Simulation summary

Crystal & Symmetry & System & Theory & Remark & Result \\
\hline
monoclinic HfO2 & P2_1/c & indium–vacancy defect pair (In_Hf–V_O), q = 0, S = 1/2, 3-fold coordinated O site with a mean Hf–O distance of 2.08 Å, approximate C1 symmetry & DD-PBE0 on HSE06 geometries & this charge is never the stable one & N↑ − N↓ summed over all Hf atoms 0.26 electrons; N↑ − N↓ summed over all In atoms 0.33 electrons; N↑ − N↓ summed over all O atoms 0.42 electrons \\
HfSiO4 & I4_1/amd & hafnium-site vacancy (V_Hf), q = -3, S = 1/2, approximate Cs symmetry & DD-PBE0 on HSE06 geometries & this charge is never the stable one & N↑ − N↓ summed over all Hf atoms -0.01 electrons; N↑ − N↓ summed over all O atoms 1.01 electrons; N↑ − N↓ summed over all Si atoms -0.01 electrons \\
HfZrO4 & Pc & interstitial O next to interstitial O, polar orthorhombic phase, Hf and Zr in alternate (001) planes, charge -1, spin 1/2, about C1 symmetry & DD-PBE0 on HSE06 geometries & this charge is never the stable one & N↑ − N↓ summed over all Hf atoms 0.01 electrons; N↑ − N↓ summed over all O atoms 1.01 electrons; N↑ − N↓ summed over all Zr atoms -0.02 electrons \\
α-quartz SiO2 & - & hafnium–oxygen defect pair (Hf_Si–O_i), q = -1, S = 1/2, approximately C1 symmetry & r2SCAN on HSE06 geometries & - & N↑ − N↓ summed over all Hf atoms -0.02 electrons; N↑ − N↓ summed over all O atoms 1.03 electrons; N↑ − N↓ summed over all Si atoms -0.01 electrons \\
beta-Si3N4 & P6_3/m & substitutional hafnium on the silicon site (Hf_Si), q = -1, S = 1/2, approximate Cs symmetry & HSE & - & N↑ − N↓ summed over all Hf atoms 0.38 electrons; N↑ − N↓ summed over all N atoms 0.30 electrons; N↑ − N↓ summed over all Si atoms 0.32 electrons \\